DFT results

Calculations on Nb$_{10}$MoW (C2/m) with HSEsol (remark: doubtful: it includes the strain energy of another functional's geometry) yield an energy relative to the composition-weighted average of Nb$_5$Mo and Nb$_5$W in their P$\bar{3}$m1 forms of -0.462 meV atom⁻¹.